First-principles data

1. (0001) face of beta-Si₃N₄ carrying 6.0 NH₂ sites and 6.0 NH sites per nm², band of the wag of NH2 bonded to Si (mixed with the bend of NH bonded to two Si; one mode per cell) at the reacting site after the step Ru(dmbd)(CO)3 → Ru(dmbd)(CO)2* + CO (dmbd = 2,3-dimethylbutadiene), 1.5 nm² cell: PBEsol (remark: such values missed their lab check in r2SCAN+rVV10; the product may have lower forms; less sure, as it couples to atoms that were held) harmonic wavenumber 705 cm-1
2. a-In-Zn-O (cation ratio In:Zn = 5:1), O atom (bonded to 3 In at 2.02 to 2.04 Å), defect-free, quenched sample 7: HSE06 on r2SCAN geometries (remark: such values missed their lab check; a learned potential made the glass) quadrupole coupling C_Q of ¹⁷O 6.06 MHz
3. amorphous 2:1:3 indium-gallium-zinc oxide, O atom (bonded to 1 In, 1 Ga and 2 Zn at 1.87 to 2.21 Å), defect-free, quenched sample 4: r2SCAN (remark: such values missed their lab check; a learned potential made the glass) quadrupole coupling C_Q of ¹⁷O -2.34 MHz, field-gradient asymmetry η 0.46
4. Ge-doped α-Ga₂O₃ (R-3c) with 6.25% of the Ga sites substituted (2.6×10²¹ cm⁻³), periodic array of neutral dopants, at the undoped r2SCAN lattice, no spin-orbit coupling: r2SCAN (remark: the same calculation in HSE06 missed its lab check) theoretical change in the band gap on doping (between the host-like band edges) -0.195 eV
5. SiH₄* → SiH₃* + H* on acac-precovered Mo(321) (1.8 acac/nm²), 1.67 nm² cell, acac: acetylacetonate: r2SCAN+rVV10//rev-vdW-DF2 (remark: not checked against measurements; an adsorbed state may be short-lived; it may split as it lands; the layer has a lower arrangement that the search missed) reaction energy (each species adsorbed separately) -2.01 eV
6. anatase titania, Fe-for-Ti substitution, net spin 4 μB at charge +2 and 3 μB at charge +1: DD-r2SCAN (remark: the same atoms are lower as another defect; the spin is unsure; the host also self-traps holes; such values missed their lab check) vertical photoionization energy (hole release from charge +2) 2.16 eV
7. HBr/Si(111)-(2×2) (adatoms plus rest atoms) at 3.9 HBr nm⁻², from the clean surface, 1.53 nm² cell: r2SCAN+rVV10 (remark: a rebuilt layer, which a real surface needn't reach; from a provisional projection) mean ICOHP of the intact back bonds to Si before the modification (surface Si bonded to 1 Br of the added atoms) -5.07 eV, mean ICOHP of the intact back bonds to Si after the modification (surface Si bonded to 1 Br of the added atoms) -5.46 eV
8. monoclinic hafnia (space group #14), Li–Ti complex (Liᵢ–Ti_Hf), charge 0, spin 1/2, about C1 symmetry, nucleus: Hf with 7 O at 2.04 to 2.25 Å, 3.37 Å from the atom with the most spin: HSE06 net spin on the atom (in its Voronoi cell) 0.002 electrons, net d spin on the atom (in its PAW sphere) 0.001 electrons
9. germanium dangling bond with two Si back-bonds and one Ge back-bond near the SiO₂/Si₀.₅Ge₀.₅(001) interface, Si₀.₅Ge₀.₅ relaxed, 0.5 Å into the Si0.5Ge0.5 from interface 2, total charge 0, reaction: Ge-H → bare Ge + H in a nearby bond: HSE06 + transition-state theory with a kT/h prefactor (remark: one path at one site in one model; more than one step, with one saddle converged; this method missed its lab check) log10 of the zero-point-corrected forward rate per second (at 125 °C) -14.9, log10 of the zero-point-corrected forward rate per second (at 400 °C) -3.3
10. reaction RhCl(CO)₂* → Rh(CO)₂* + Cl* on Si-terminated MnP-type RhSi(011) (axes b < a < c) precovered with 12.6 H per nm², 1.58 nm² cell: harmonic transition-state theory on RPBE//rev-vdW-DF2 (remark: the layer rearranges into a higher form than its reference, and a lower one may exist; may be too fast, as any rise to the separated fragments isn't counted) log10 of the reaction probability per collision from the gas (300 °C, if the layer doesn't block it) -2.7
11. bilayer of H-MoSeTe (Te-Mo-Se from the bottom) on H-MoSeTe (Se-Mo-Te from the bottom) sliding from AbA BaB to AbA CbC stacking, sites lettered from the bottom, anions in capitals: optB86b-vdW (remark: not checked against measurements; sensitive to the choice of valence shells) interlayer binding energy (in AbA BaB stacking) 26.23 meV/Å², sliding barrier (out of AbA BaB stacking) 49.70 meV per unit cell, sliding barrier per area (out of AbA BaB stacking) 4.949 meV/Å², sliding barrier (out of AbA CbC stacking) 0.81 meV per unit cell, peak interlayer shear stress (out of AbA BaB stacking) 894 MPa
12. initially bare α-quartz SiO2(0001), closed by siloxane bridges, after replacing 4.9 O per nm² by S, 1.44 nm² cell: r2SCAN+rVV10 shift of the vacuum level from the unmodified surface (against the potential deep in the slab) 0.01 eV
13. a-In-Ga-O (cation ratio In:Ga = 1:5), O atom (bonded to 1 In and 2 Ga at 1.84 to 2.15 Å), defect-free, quenched sample 6: HSE06 on r2SCAN geometries (remark: such values missed their lab check; a learned potential made the glass) quadrupole coupling C_Q of ¹⁷O 5.93 MHz
14. bare, unpassivated (100) TiN, surface Ti atom (bonded to 5 N, and to S of the adsorbate; level with the adsorbate-free surface's top heavy atom) beside intact adsorbed COS, coverage 0.86 per nm²: RPBE ΔSCF on r2SCAN+rVV10 geometries (remark: its lab check passed, but had no case like this; its calibration, in a metal, may not carry over) core-level Ti 2p3/2 binding energy (from the Fermi level, calibrated to one measured line) 454.83 eV
15. germanium-I, Mg substitutional, at the measured lattice, charge -1, spin 1/2, about Cs symmetry, nucleus: Ge with 3 Ge at 2.42 to 2.44 Å and 1 Mg at 2.51 Å, 4.17 Å from the atom with the most spin, mean of 2 alike: HSE06 (remark: not fully relaxed; probably depends on the cell's size; sensitive to the k-mesh) net spin on the atom (in its Voronoi cell) 0.034 electrons, net s spin on the atom (in its PAW sphere) 0.002 electrons, net p spin on the atom (in its PAW sphere) 0.020 electrons, net d spin on the atom (in its PAW sphere) 0.001 electrons
16. Mo₃Al (space group #223), La diffusion via vacancies, on Mo's site, paired with a vacancy of Mo: r2SCAN (remark: this method missed its lab check) activation energy of diffusion at a fixed vacancy concentration 2.32 eV
17. the reaction Si3H8* → SiH3SiH2* + SiH3* on Co/Si-terminated CoSi(100) precovered with 3.2 Me-amd per nm², 1.56 nm² cell, Me-amd: N,N'-dimethylacetamidinate: RPBE//rev-vdW-DF2 (remark: not checked against measurements; it may split as it lands; the layer has a lower arrangement that the search missed) reaction energy (each species adsorbed separately) -0.18 eV
18. BN (space group P63mc), wurtzite structure, in shear on (10-10) along [-12-10], other stresses relaxed: r2SCAN (remark: on a k-mesh that may miss the band edges) theoretical band gap (at 0% shear strain) 5.72 eV, theoretical band gap (at 1.4% shear strain) 5.67 eV, theoretical band gap (at 3.5% shear strain) 5.60 eV, theoretical band gap (at 7% shear strain) 5.47 eV, theoretical band gap (at 10.5% shear strain) 5.09 eV, theoretical band gap (at 14% shear strain) 4.41 eV
19. amorphous Ga-Zn oxide (Ga:Zn = 1:1), O atom (bonded to 2 Ga and 1 Zn; 2.93 Å from the defect) at an O vacancy holding one H (charge +1; as H on metal; the missing O was bonded to 1 Ga and 3 Zn; nearest metals Zn at 2.0 Å, Zn at 2.0 Å, Ga at 2.1 Å, Zn at 2.1 Å and Ga at 3.2 Å): LAK on r2SCAN geometries (remark: such values missed their lab check; a learned potential made the glass) quadrupole coupling C_Q of ¹⁷O 4.23 MHz
20. reaction Cu(hfac)(vtms)(g) + 2 Al(CH3)3(g) → CuAl(s) + Al(hfac)(CH3)2(g) + vtms(g) + 1/2 CH3CCH(g) + 5/2 CH4(g), hfac: hexafluoroacetylacetonate, vtms: vinyltrimethylsilane, SiC5H12: RPBE//rev-vdW-DF2 (remark: this method missed its lab check, putting depositions too far uphill) electronic reaction energy -2.55 eV, reaction free energy with each gas at 1 bar (200 °C) -3.45 eV, reaction free energy with each gas at 1 bar (300 °C) -3.64 eV, reaction free energy with each gas at 1 bar (400 °C) -3.82 eV
21. O vacancy near the interface of monoclinic ZrO₂(001) on amorphous SiO₂, 3.5 Å into the amorphous SiO2 from interface 2, at a site bonded to 2 Si: HISS (remark: one site in one model; shallow levels aren't counted; a nearby site is lower; a lower state of another sort isn't counted; includes a wider rearrangement of the stack) stable charge with the Fermi level at the VBM of monoclinic ZrO2 2 e, stable charge with the Fermi level at the CBM of monoclinic ZrO2 0.00 e
22. hydroxylated wurtzite ZnO(0001), with 5.6 bridging OH per nm², C atom (bonded to O and 2 C, and to O of the surface) of intact adsorbed hexafluoroacetylacetone (enol), coverage 0.92 per nm²: r2SCAN ΔSCF on r2SCAN+rVV10 geometries (remark: its lab check passed, but had no case like this; the slab has an unscreened polarization field; the slab's own field lowers the top's lines by roughly 0.2 eV against the substrate's; a bond of the surface opens) core-level C 1s binding energy (from the vacuum level of the adsorbate-free surface, calibrated to one measured line) 291.50 eV
23. ScAl (space group #221), Ru-for-Al substitution, rich limits set by the pure elements or spontaneous vacancies, ignoring other compounds: optB86b-vdW on r2SCAN geometries (remark: not checked against measurements) solution energy (Sc-rich, Ru from bulk Ru) -1.56 eV, solution energy (Al-rich, Ru from bulk Ru) -0.61 eV
24. SiCl₄* on TaSi₂(10-12) (Si-terminated) with 7.9 Cl per nm² pre-adsorbed, 1.53 nm² cell: RPBE//rev-vdW-DF2 (remark: the same calculation in rev-vdW-DF2 missed its lab check on clean surfaces; the surface itself rearranges; the layer rearranges into a lower form than its reference; may include a further rebuilding of the surface) adsorption energy (negative if bound) 0.21 eV, change in adsorption energy from the clean surface (positive if weaker) -0.02 eV